Computed values

## orthorhombic ordered La2Y2Sn0.5Ge1.5N (space group #38)
GGA-PBEsol results
calculated bandgap: 0.00 eV

## orthorhombic CoCu3Ni (space group #44)
PBEsol+DMFT results
calculated bandgap: 0.00 eV

## trigonal Al6Cu3Ru (space group #156)
HSEsol results
calculated bandgap: 0.00 eV

## Co3PtCu4 (space group P2/m)
r²SCAN results
ΔH_f: 0.06 eV per atom

## monoclinic COPr (space group #12), lattice parameters set to LaCO values
GGA-PBEsol results
near-Fermi-level density of states (DOS, window half-width ≈ 0.2 eV): 2.005 states/eV per atom
spin polarization near the Fermi level: 100 %
maximum site-projected spin moment: 1.870 μ_B

## tetragonal ordered AgAl0.5Ga0.5S2 (space group #121)
evGW0@r2SCAN results
calculated bandgap: 2.49 eV

## monoclinic Pb6STe5 (space group #12), biaxial ε_∥ = -1%, (010) plane
GLLB-SC results
remark: doubtful
directionally averaged hole effective mass (harmonic mean): 0.152 m_0

## LiNbO3-type magnesium metatitanate, biaxial ε_∥ = -2%, (0001) plane
r2SCAN+rVV10 results
directionally averaged hole effective mass (harmonic mean): 1.800 m_0
strain energy: 10.42 meV/atom
mean in-plane stress (negative in compression): -8.427 GPa

## trigonal PtS10Sn2Ta2 (space group #164)
HSE06+D3(BJ) results
near-Fermi-level density of states (DOS, window half-width ≈ 0.4 eV): 0.189 states/eV per atom

## triclinic H16O4P2Sn6 (space group #2)
vdW-DF3-opt1 results
CBM effective mass: 0.53 m_0

## WRhNi2 (space group I4/mmm), -1% biaxial strain in the (100) plane
GGA-PBEsol results
Fermi velocity averaged over the Fermi surface: 3.262 10⁵ m/s
strain energy: 2.581 meV/atom
mean in-plane stress (negative in compression): -3.438 GPa

## monoclinic Fe3Pd8 (space group #12)
SevenNet-l3i5 (machine-learned potential) results
volume per atom: 14.6 Å³/atom